crystal & symmetry & case & theory & remark & ¹⁴N isotropic hyperfine coupling constant [MHz] & nitrogen-14 anisotropic hyperfine parameter (A∥ − a)/2 [MHz] \\
\hline
wurtzite AlN & P63mc, #186 & substitutional Ca on the Al site (CaAl), charge +1, spin 1, about Cs symmetry, nucleus: N with 4 Al at 1.86 to 1.91 Å, 2.8 Å from the atom with the most spin, mean of 2 alike & r2SCAN on HSE06 geometries & in a test radical the isotropic part was over 25% off the all-electron value & 2.62 & 1.89 \\